Computed values

Cu on Zn's site next to Si on Zn's site in wurtzite ZnO [P63mc] (charge +1) was studied in r2SCAN (remark: such values missed their lab check, which had only other elements), where its initial-state ΔEB(Zn 2p) w.r.t. perfect crystal (one atom at r = 4.1 Å from defect center, higher-valued of 2 site types at this r) equals 0.20 eV, its initial-state Zn 2p core-level binding-energy shift relative to the perfect crystal, averaged over 2 atoms 4.4 Å from the defect center equals 0.76 eV, its initial-state Zn 2p core-level binding-energy shift relative to the perfect crystal, averaged over 2 atoms 4.5 Å from the defect center equals 0.72 eV and its initial-state shift in Zn 2p core-electron binding energy (ΔCEBE) from its perfect-crystal value, for a single atom 4.7 Å from the defect center equals 0.20 eV.